| Compound | Symmetry | Case | Method | Remark | Result |
|---|---|---|---|---|---|
| InGaZnO4 (IGZO) | P2/m, no. 10 | antisite Zn on the In sublattice (Zn_In), Ga and Zn ordered in rows, charge 0, spin 1/2, on the In site with 6 O at a mean 2.19 Å, about C2h symmetry, nucleus: O with 2 Ga at 1.90 Å and 1 Zn at 2.00 Å, 3.01 Å from the atom with the most spin, mean of 4 alike | HSE06 hybrid DFT | - | ¹⁷O HFC principal value A_ii (lowest in magnitude) 1.22 MHz; ¹⁷O HFC principal value A_ii (second largest in magnitude) 1.28 MHz; largest-magnitude principal value of the ¹⁷O hyperfine tensor -5.81 MHz; core-polarisation term of the isotropic ¹⁷O HFCC 1.96 MHz |
| amorphous SiO2 surface bearing 4.1 OH groups per nm² | - | methanesulfonic acid adsorbed, supercell area of 1.45 nm² | optB88-vdW//r2SCAN+rVV10 | not checked against measurements; one patch of a glass that a learned potential made; the slab has a lower form | adsorption energy of the intact molecule, negative when bound -1.35 eV |
| beta-silicon nitride | - | C-for-N substitution (C_N), charge 0, spin 1/2, on the N site with 3 Si at a mean 1.73 Å, about C3h symmetry, nucleus: N with 3 Si at 1.74 Å, 2.84 Å from the atom with the most spin, mean of 2 alike | r2SCAN on HSE06 geometries | in a test radical the isotropic part was over 25% off the all-electron value | isotropic ¹⁴N hfcc 8.79 MHz; ¹⁴N anisotropic hyperfine constant b (A∥ = a + 2b) 3.80 MHz |
| C-decorated (10-13)[1-210] symmetric tilt grain boundary in hcp Ru | - | interstitial solute, N/A = 1.5 nm⁻² | r2SCAN + Landauer transport | this method missed its lab check on pure metals' clean boundaries; may not be converged | increase in resistance-area product over the clean boundary 0.007 fΩ m²; ASR (area-specific resistance) 0.325 fΩ m²; electron reflection coefficient R (mean) 36.4 %; Landauer conductance per unit area 1.121 ×10¹⁵ S/m² |
| amorphous HfO2 surface bearing 6.7 OH groups per nm² | - | reaction ZrCp(NMe2)3 → Zr(C5H5)(NMe2)2* + NMe2* (ZrCp(NMe2)3 = (cyclopentadienyl)tris(dimethylamido)zirconium), supercell area 1.19 nm², p_gas = 10 Pa | transition-state theory on r2SCAN+rVV10 | this method missed its lab check on sticking probabilities; a lower path may exist; includes a rearrangement of the surface; one patch of a glass that a learned potential made; the product can fall back, so it assumes a further step that takes 1 s; the saddle may be that of another motion; with estimated vibrations | log10 of the net turnover frequency in s⁻¹ at 150 °C, neglecting competing reactions -15.1; log10 of the net turnover frequency in s⁻¹ at 250 °C, neglecting competing reactions -14.5; log10 of the net turnover frequency in s⁻¹ at 350 °C, neglecting competing reactions -15.1; log10 of the net turnover frequency in s⁻¹ at 450 °C, neglecting competing reactions -15.6 |
| adsorbed Al(CH3)2I on Mo(111) | - | - | r2SCAN+rVV10//rev-vdW-DF2 | the same calculation in rev-vdW-DF2 missed its lab check; some starts fell apart, so it may be short-lived | chemisorption or physisorption energy (negative if bound) -4.02 eV; formation energy (reference phases: Al(s), CH4(g), HI(g), H2(g)) -3.69 eV |
| clean Si(111)-2×2 with adatoms | - | band of the umbrella of BH3 bonded to Si (one mode per cell) at the reacting site after the step B2H6(g) → BH3* + BH3(g) (at an adatom and the nearest rest atom (bare Si and bare Si)), simulation cell of 1.5 nm² | rev-vdW-DF2 | the product may have lower forms | harmonic vibrational wavenumber ν̃ 935 1/cm |
| water-induced Ti–O bond scission in aqueous Ti(OH)2F-OTi(OH)3 (a molecular model of TiO2) | - | 3 extra explicit H2O, pure water, hydrolysis reaction | ωB97M-V/C-PCM//B3LYP-D4 | this method missed its lab check; the change with temperature is unreliable; the metal has fewer neighbors than in many solids, so may react far more easily than its film; the metal may hold too few waters; ωB97M-V's barriers on metals are below measured ones; forms with a further bridge, which can be much lower, were left out | log10 of the Eyring rate constant per bond (s⁻¹) in pure water at 80 °C 5.8; log10 of the Eyring rate constant per bond (s⁻¹) in pure water at 160 °C 5.3 |
| BH2(CO)⁺ + H + 2e⁻ channel in electron ionization of gaseous BH3(CO) | - | - | ωB97M-V//ωB97X-D3(BJ) | not checked against measurements | thermochemical threshold E_th(0 K) 11.89 eV |
| Ir (iridium) | Fm-3m, no. 225 | freestanding 1.09 nm thick membrane with (110) surface orientation, made, 8 atomic planes, ordered array of 9.5 H adatoms per nm² on the upper surface, at 300 K, current flow in the [001] direction | PBEsol + non-self-consistent spin-orbit coupling on rescaled r2SCAN geometries | not checked against measurements | Sharvin conductance per unit width with E_F shifted by -0.2 eV 12.1 G₀/nm; Sharvin conductance per unit width with E_F shifted by -0.1 eV 14.2 G₀/nm; Sharvin conductance per unit width with E_F shifted by +0.1 eV 13.6 G₀/nm; Sharvin conductance per unit width with E_F shifted by +0.2 eV 13.7 G₀/nm |
| rutile TiO2 | - | (101) film strained 50% of the way to the lattice of WO2, space group P1, the ideal rutile cell's axes, single domain at 0 K and fixed strain | DFT-LDA | the same calculation in r2SCAN+rVV10 missed its lab check; r2SCAN+rVV10 missed a lab check of how strain shifts anatase's soft mode; undoped rutile TiO2 comes out much too soft | field-induced polarization perpendicular to the film at 1 MV/cm, for the softer field polarity 30.11 μC cm⁻²; stored energy density at an out-of-plane field of 1 MV/cm in the softer direction 12.01 J/cm³ |
| splitting of surface-bound Mo(NH)(OH)Cl2 into surface-bound Mo(NH)(OH)Cl and one chlorine adatom on the (001) face of beta-Mo2N terminated by molybdenum and nitrogen | - | - | rev-vdW-DF2 | this method missed its lab check; the program warned about an electronic state | activation energy from the adsorbed reactant 0.72 eV |
| w-indium(III) nitride | - | B-for-N substitution (B_N), μ_B = -2.55 eV and μ_N = -0.2 eV, referenced to the elements | r2SCAN with HSE06 band edges | an unsure finite-size correction; not checked against measurements | ΔE_f(q = +2) with the Fermi energy at the VBM 2.88 eV; defect formation energy E^f for a mid-gap Fermi level 3.55 eV |
| Si0.5Ge0.5(100) (2×1) reconstruction with one F on each atom of the dimers | - | etch step H(g) → H (on the site's own Si), with the surface's Ge-Si parted (the first reaction of H• near the Si-Ge dimer bond of (*Ge)2(*GeF)SiF), site with one Si atom initially bonded to one F (1.59 Å) and three Ge (2.38, 2.39, 2.46 Å), 1.22 nm² surface cell | r2SCAN+rVV10 | not checked against measurements; its electronic state is in doubt; one random arrangement of the alloy | reaction energy referenced to the separated reactants -1.33 eV |
| amorphous ternary oxide containing indium and gallium in a mole ratio of 1 to 1 | - | Ga atom (bonded to 4 O at 1.81 to 1.92 Å), quenched sample no. 4, free of defects | r2SCAN with semicore states | such values missed their lab check; a learned potential made the glass | ⁷¹Ga C_Q 23.0 MHz |
| gaseous Sn(OtBu) | - | name: (tert-butoxo)tin | PBE0-D3(BJ)//ωB97X-D3(BJ) | not checked against measurements | vertical ionisation energy (VIE) 6.48 eV; adiabatic ionization potential 6.25 eV; EA_v 0.81 eV; electron affinity E(optimized neutral) − E(optimized anion) 0.97 eV; VDE (anion) 1.04 eV |
| gas-phase ion-pair formation e⁻ + MoMeF5 → MoMeF4⁺ + F⁻ + e⁻ | - | - | ωB97M-V//ωB97X-D3(BJ) | not checked against measurements; a ground state's spin is unsure | thermochemical threshold E_th(0 K) 9.17 eV |
| B2 CaPd | - | r2SCAN-relaxed structure | r2SCAN+SOC + Boltzmann transport with a constant mean free path | not checked against measurements | three-axis average of the transverse orbital MR at a field-mean free path product of 100 T nm 1.1 %; three-axis average of the transverse orbital MR at a field-mean free path product of 1000 T nm 40 %; longitudinal orbital magnetoresistance Δρ/ρ at Bℓ = 100 T nm, averaged over three axes 0.049 %; longitudinal orbital magnetoresistance Δρ/ρ at Bℓ = 1000 T nm, averaged over three axes 0.60 % |
| the aqueous cleavage of the Y-O bond of Y(OH)2(H2O)-OSi(OH)3 (a cluster model of a silicate of Y) by HCl | - | 3 further explicit waters, etchant at 1 mol/L, its parts already together, a path on which the metal first binds the new group | r2SCAN-D4/SMD//B3LYP-D4 | this method missed its lab check; the metal has fewer neighbors than in many solids, so may react far more easily than its film; the metal may hold too few waters; ωB97M-V's barriers on metals are below measured ones; forms with a further bridge, which can be much lower, were left out | Gibbs free energy of activation ΔG‡ at 25 °C for the greatest climb from the reactants or any previously reached minimum 32.7 kJ/mol; per-bond log10 TST rate (rate in s⁻¹) for 1 M preassociated etchant at T = 25 °C 7.1 |
| substitutional In on an Al site near the amorphous Al2O3/amorphous InGaZnO4 interface | - | at a depth of 0.2 Å in amorphous InGaZnO4 from interface 1, 5-fold coordinated by O | HSE06 hybrid DFT | one site in one model; a metastable level; this method missed its lab check | vertical charge transition level above the VBM of amorphous InGaZnO4 (charge +1 → 0) 2.48 eV; Franck-Condon relaxation energy in charge state 0 after the vertical transition from +1 1.55 eV; mass-weighted distortion ΔQ (+1/0) 4.6 amu^½ Å |